crystal & space group & case & theory & cell spin magnetic moment [Bohr magnetons] & largest on-site spin moment [Bohr magnetons] \\
\hline
HfSn$_3$S$_6$Se$_2$ & C2/m, monoclinic & point defect As$_{S}$ (next to 3 Sn), on 1 of 12 sublattice sites & r2SCAN & 1 & 0.368 \\